Calculations on trigonal BaYPd2P2 (P-3m1, No. 164) with PBEsol yield a density of states N(E) averaged over approximately EF ± 0.2 eV of 0.240 states/eV per atom, a polycrystalline shear modulus in the Voigt-Reuss-Hill approximation of 41.47 GPa, a VRH-averaged elastic modulus E of 108.8 GPa, an elastic constant C11 of 180.1 GPa, an elastic constant C12 of 99.89 GPa and an elastic constant C13 of 51.14 GPa.

Calculations on tetragonal NiSn4 (I4/mmm, No. 139) (+2.4% biaxial strain in the (001) plane) with MN15-L yield a density of states N(E) averaged over approximately EF ± 0.2 eV of 0.512 states/eV per atom.

With PBEsol, we obtain for orthorhombic Mg3Rh2Cu (Cmmm, No. 65) a density of states N(E) averaged over approximately EF ± 0.2 eV of 0.226 states/eV per atom, a polycrystalline shear modulus in the Voigt-Reuss-Hill approximation of 58.03 GPa, a VRH-averaged elastic modulus E of 148.1 GPa, a VRH Poisson's ratio of 0.276, an aggregate compressional wave velocity VP of 5.392 km s⁻¹ and an aggregate shear-wave velocity VS of 2.997 km s⁻¹.

Calculations on rhombohedral In4NPAs2 (R3m, No. 160) with r²SCAN+SOC yield a density of states N(E) averaged over approximately EF ± 0.2 eV of 0.075 states/eV per atom.

Calculations on tetragonal Ca2AuMg (P4/mmm, No. 123) (on the lattice of Ca2AuAg) with rev-vdW-DF2 yield a density of states N(E) averaged over approximately EF ± 0.2 eV of 0.722 states/eV per atom and an average vF of 5.327 10⁵ m/s.

With r²SCAN+rVV10, we obtain for orthorhombic NbNi2 (Immm, No. 71) (+3.6% biaxial strain in the (001) plane) a density of states N(E) averaged over approximately EF ± 0.2 eV of 0.697 states/eV per atom, an average vF of 3.725 10⁵ m/s, an energy difference ΔE with respect to the unstrained lattice of 35.18 meV atom⁻¹ and a half-trace of the in-plane stress tensor (compression negative) of 11.82 GPa.

With WC, we obtain for PbTe2 (I4/mcm) a density of states N(E) averaged over approximately EF ± 0.2 eV of 0.130 states/eV per atom.

Calculations on rhombohedral Pt3In4 (R-3m, No. 166) (on the lattice of Rh3In4) with PBEsol yield a density of states N(E) averaged over approximately EF ± 0.2 eV of 0.358 states/eV per atom.